Computed values

| crystal | case | theory | remark | result |
|---|---|---|---|---|
| CF4 adsorbed on TiN(111) terminated by a complete O layer on the sites of the next N layer | associative (non-dissociative) adsorption at 1.08 nm⁻² | rev-vdW-DF2 | not checked against measurements; an idealized termination | adsorption energy (negative if bound) -0.17 eV |
| nitrogen-doped 2H-WS2 (P63/mmc) at a doping level of 5.7×10²⁰ atoms/cm³ (1.56% S-site substitution) | layered crystal in bulk form, neutral dopant superlattice, r2SCAN+rVV10 cell parameters of the undoped host, SOC excluded | r²SCAN on r²SCAN+rVV10 geometries | not checked against measurements | number of free holes per dopant 1 |
| MoF3(ads) → MoF2(ads) + F(ads) on the Mo(321) surface | - | RPBE//rev-vdW-DF2 | this method puts whole depositions too far uphill | reaction energy (each species adsorbed separately) -0.75 eV |
| the gas-phase dissociative ionization e⁻ + GaMe2(SiH3) → GaMe2 + SiH3⁺ + 2 e⁻ | - | CCSD(T)//ωB97X-D3(BJ) | not checked against measurements | thermochemical threshold energy at 0 K 11.07 eV |